First-principles data

Within PBEsol (partly with r2SCAN force constants) + T-matrix and Boltzmann transport, a S_As center in zinc blende GaAs (q = +1, n_def = 1 × 10²⁰ cm⁻³, no scattering by free carriers) (remark: the same calculation in r2SCAN missed its lab check on dopants that give free carriers; the defect's scattering is probably a little low) is found to have a κ_L at 200 K of 48.1 W m-1 K-1, a κ_L at 400 K of 23.0 W m-1 K-1 and a κ_L at 600 K of 14.7 W m-1 K-1.

Interstitial Mg in diamond cubic Si [Fd-3m] (charge +2, no free-carrier scattering, 1e20 defects/cm³) was studied in HSE06 (partly with r2SCAN force constants) + T-matrix and Boltzmann transport (remark: the same calculation in r2SCAN missed its lab check on dopants that give free carriers), where its κ_L at 200 K equals 200 W m-1 K-1, its κ_L at 400 K equals 90.4 W m-1 K-1 and its κ_L at 600 K equals 59.6 W m-1 K-1.

Within r2SCAN + T-matrix and Boltzmann transport, a Pb_C center in zinc blende SiC (uncharged defects, concentration 1×10^20 cm^-3) (remark: this method missed its lab check) is found to have a κ_L at 200 K of 177 W m-1 K-1, a κ_L at 400 K of 130 W m-1 K-1 and a κ_L at 600 K of 101 W m-1 K-1.

Within PBEsol (partly with r2SCAN force constants) + T-matrix and Boltzmann transport, a Na_Hf center in monoclinic HfO2 [P21/c, #14] (-3 charge state, 1 × 10²⁰ defects per cm³, excluding scattering by free carriers, isotropic average) (remark: the same calculation in r2SCAN missed its lab check on dopants that give free carriers; the defect's scattering is probably a little low; the host's anharmonic force constants fit less well than usual) is found to have a κ_L at 200 K of 14.8 W m-1 K-1, a κ_L at 400 K of 7.96 W m-1 K-1 and a κ_L at 600 K of 5.65 W m-1 K-1.

Within r2SCAN + T-matrix and Boltzmann transport, a Mg_In center in bixbyite In2O3 (In(C2) site, q = -1, without phonon-carrier scattering, n_def = 1e20 cm⁻³) (remark: this method missed its lab check on dopants that give free carriers; the defect's scattering is probably a little low) is found to have a κ_L at 200 K of 21.4 W m-1 K-1, a κ_L at 400 K of 9.30 W m-1 K-1 and a κ_L at 600 K of 6.20 W m-1 K-1.

A Na_Mg center in periclase (MgO) (q = -1, n_def = 1 × 10²⁰ cm⁻³, no scattering by free carriers) was studied in r2SCAN + T-matrix and Boltzmann transport (remark: this method missed its lab check on dopants that give free carriers; the defect's scattering is probably a little low), where its κ_L at 200 K equals 80.1 W m-1 K-1, its κ_L at 400 K equals 36.5 W m-1 K-1 and its κ_L at 600 K equals 23.0 W m-1 K-1.

A H_i center in zinc blende GeSi (ordered approximant, net defect charge +1 e, 1×10²⁶ defects/m³, e-ph scattering omitted) was studied in HSE06 (partly with r2SCAN force constants) + T-matrix and Boltzmann transport (remark: the same calculation in r2SCAN missed its lab check on dopants that give free carriers; the real, disordered material conducts heat much less well; rough, as an atom is too loosely held to be harmonic), where its κ_L at 200 K equals 127 W m-1 K-1, its κ_L at 400 K equals 67.1 W m-1 K-1 and its κ_L at 600 K equals 47.1 W m-1 K-1.

Within r2SCAN + T-matrix and Boltzmann transport, a Ge_Si center in β-Si3N4 [P63/m, #176] (neutral defects, 1 × 10²⁰ cm⁻³, directionally averaged) (remark: this method missed its lab check; this method makes the pure crystal's conductivity far too high) is found to have a κ_L at 200 K of 159 W m-1 K-1, a κ_L at 400 K of 82.3 W m-1 K-1 and a κ_L at 600 K of 56.8 W m-1 K-1.

A B_In center in ZnInGaO4 [R3m, #160] (ordered model, charge state 0, off-center B after relaxation, akin to a vacancy–interstitial complex, defect density 1e20 cm^-3, orientational average) was studied in HSE06 (partly with r2SCAN force constants) + T-matrix and Boltzmann transport (remark: the same calculation in r2SCAN missed its lab check; the real, disordered material conducts heat much less well), where its κ_L at 200 K equals 24.8 W m-1 K-1, its κ_L at 400 K equals 12.8 W m-1 K-1 and its κ_L at 600 K equals 8.79 W m-1 K-1.

Within HSE06 (partly with r2SCAN force constants) + T-matrix and Boltzmann transport, interstitial Mg in C [Fd-3m] (neutral, 1e20 defects/cm³) (remark: the same calculation in r2SCAN missed its lab check; from a small supercell, whose images affect the defect strongly) is found to have a κ_L at 200 K of 1170 W m-1 K-1, a κ_L at 400 K of 441 W m-1 K-1 and a κ_L at 600 K of 363 W m-1 K-1.

An Al_Ga center in wurtzite GaN [P63mc, #186] (neutral defects, 1 × 10²⁰ cm⁻³, directionally averaged) was studied in HSE06 (partly with r2SCAN force constants) + T-matrix and Boltzmann transport (remark: the same calculation in r2SCAN missed its lab check), where its κ_L at 200 K equals 290 W m-1 K-1, its κ_L at 400 K equals 129 W m-1 K-1 and its κ_L at 600 K equals 84.8 W m-1 K-1.

Within PBEsol (partly with r2SCAN force constants) + T-matrix and Boltzmann transport, an As_P center in zinc blende GaP (uncharged defects, concentration 1×10^20 cm^-3) (remark: the same calculation in r2SCAN missed its lab check) is found to have a κ_L at 200 K of 90.5 W m-1 K-1, a κ_L at 400 K of 45.1 W m-1 K-1 and a κ_L at 600 K of 29.5 W m-1 K-1.

Within PBEsol (partly with r2SCAN force constants) + T-matrix and Boltzmann transport, a F_i center in cubic BAs (q = -1, n_def = 1 × 10²⁰ cm⁻³, no scattering by free carriers) (remark: the same calculation in r2SCAN missed its lab check on dopants that give free carriers) is found to have a κ_L at 200 K of 349 W m-1 K-1, a κ_L at 400 K of 223 W m-1 K-1 and a κ_L at 600 K of 166 W m-1 K-1.

Within HSE06 (partly with r2SCAN force constants) + T-matrix and Boltzmann transport, an As_Al center in α-Al2O3 (charge state -2, off-center As, free-carrier scattering neglected, defect concentration 1×10²⁰ cm⁻³, directionally averaged) (remark: the same calculation in r2SCAN missed its lab check on dopants that give free carriers; the defect's scattering is probably a little low) is found to have a κ_L at 200 K of 37.5 W m-1 K-1, a κ_L at 400 K of 18.6 W m-1 K-1 and a κ_L at 600 K of 13.2 W m-1 K-1.

Rh on Ge's site in diamond-cubic Ge [Fd-3m] (charge -1, no free-carrier scattering, 1e20 defects/cm³) was studied in r2SCAN + T-matrix and Boltzmann transport (remark: this method missed its lab check on dopants that give free carriers; rough, as its electronic state depends on the k-points), where its κ_L at 200 K equals 29.0 W m-1 K-1, its κ_L at 400 K equals 19.1 W m-1 K-1 and its κ_L at 600 K equals 14.4 W m-1 K-1.

Within PBEsol (partly with r2SCAN force constants) + T-matrix and Boltzmann transport, Cl on As's site in zinc-blende InAs [F-43m] (charge +2, no free-carrier scattering, 1e20 defects/cm³) (remark: the same calculation in r2SCAN missed its lab check on dopants that give free carriers; the defect's scattering is probably a little low; the host's gap nearly or wholly closes in this functional) is found to have a κ_L at 200 K of 14.4 W m-1 K-1, a κ_L at 400 K of 8.14 W m-1 K-1 and a κ_L at 600 K of 5.60 W m-1 K-1.

A Ge_Al center in wurtzite AlN (+1 charge state, 1 × 10²⁰ defects per cm³, excluding scattering by free carriers, isotropic average) was studied in HSE06 (partly with r2SCAN force constants) + T-matrix and Boltzmann transport (remark: the same calculation in r2SCAN missed its lab check on dopants that give free carriers; the defect's scattering is probably a little low), where its κ_L at 200 K equals 293 W m-1 K-1, its κ_L at 400 K equals 142 W m-1 K-1 and its κ_L at 600 K equals 96.3 W m-1 K-1.

Within PBEsol (partly with r2SCAN force constants) + T-matrix and Boltzmann transport, H on O's site in wurtzite BeO [P63mc] (charge +1, no free-carrier scattering, 1e20 defects/cm³, averaged over directions) (remark: the same calculation in r2SCAN missed its lab check on dopants that give free carriers; the defect's scattering is probably a little low) is found to have a κ_L at 200 K of 321 W m-1 K-1, a κ_L at 400 K of 157 W m-1 K-1 and a κ_L at 600 K of 107 W m-1 K-1.

Within PBEsol (partly with r2SCAN force constants) + T-matrix and Boltzmann transport, interstitial C in BN [F-43m] (charge +1, 1 unpaired electron, no free-carrier scattering, 1e20 defects/cm³) (remark: the same calculation in r2SCAN missed its lab check on dopants that give free carriers; the defect's scattering is probably a little low; leaves out scattering by the defect's spin or reorientation; from a small supercell, whose images affect the defect strongly) is found to have a κ_L at 200 K of 670 W m-1 K-1, a κ_L at 400 K of 309 W m-1 K-1 and a κ_L at 600 K of 252 W m-1 K-1.

The arsenic monovacancy (V_As) in zinc blende AlAs [F-43m, #216] (q = +3, n_def = 1 × 10²⁰ cm⁻³, no scattering by free carriers) was studied in r2SCAN + T-matrix and Boltzmann transport (remark: this method missed its lab check on dopants that give free carriers; the defect's scattering is probably a little low; a lower structure may have been missed; this charge state may not be the stable one), where its κ_L at 200 K equals 28.7 W m-1 K-1, its κ_L at 400 K equals 18.5 W m-1 K-1 and its κ_L at 600 K equals 14.4 W m-1 K-1.

A Li_Zn center in wurtzite ZnO (-1 charge state, 1 × 10²⁰ defects per cm³, excluding scattering by free carriers, isotropic average) was studied in PBEsol (partly with r2SCAN force constants) + T-matrix and Boltzmann transport (remark: the same calculation in r2SCAN missed its lab check on dopants that give free carriers; the defect's scattering is probably a little low), where its κ_L at 200 K equals 60.4 W m-1 K-1, its κ_L at 400 K equals 27.6 W m-1 K-1 and its κ_L at 600 K equals 17.0 W m-1 K-1.

Within PBEsol (partly with r2SCAN force constants) + T-matrix and Boltzmann transport, a N_P center in zinc blende BP (uncharged defects, concentration 1×10^20 cm^-3) (remark: the same calculation in r2SCAN missed its lab check) is found to have a κ_L at 200 K of 645 W m-1 K-1, a κ_L at 400 K of 263 W m-1 K-1 and a κ_L at 600 K of 169 W m-1 K-1.

Within HSE06 (partly with r2SCAN force constants) + T-matrix and Boltzmann transport, a B_In center in cubic InP [F-43m, #216] (uncharged defects, concentration 1×10^20 cm^-3) (remark: the same calculation in r2SCAN missed its lab check) is found to have a κ_L at 200 K of 39.1 W m-1 K-1, a κ_L at 400 K of 23.1 W m-1 K-1 and a κ_L at 600 K of 16.5 W m-1 K-1.

A Cl_P center in zinc blende AlP (q = +2, n_def = 1 × 10²⁰ cm⁻³, no scattering by free carriers) was studied in HSE06 (partly with r2SCAN force constants) + T-matrix and Boltzmann transport (remark: the same calculation in r2SCAN missed its lab check on dopants that give free carriers; the defect's scattering is probably a little low), where its κ_L at 200 K equals 70.9 W m-1 K-1, its κ_L at 400 K equals 39.6 W m-1 K-1 and its κ_L at 600 K equals 27.8 W m-1 K-1.